First-principles data

Al<sub>4</sub>Pd<sub>2</sub>Sc<sub>3</sub> (space group P-6) by r2SCAN => density ρ 4.712 g/cm^3, mean nearest-neighbor separation 2.666 Å, a-axis length 7.257 Å, unit-cell parameter c 3.521 Å, mean first-shell distance ⟨R⟩ for the Al site 2.735 Å
Y2TaNbSn2 (space group P-4m2) by MVS => calculated bandgap energy 0.00 eV
Pd<sub>5</sub>Ni<sub>5</sub>Ta<sub>2</sub> (space group Pmmm) by PET-OMat-S (machine-learned potential) => E<sub>f</sub> -0.28 eV atom⁻¹
magnesium metastannate (space group P4mm) by PBEsol => effective mass of electrons 0.21 m0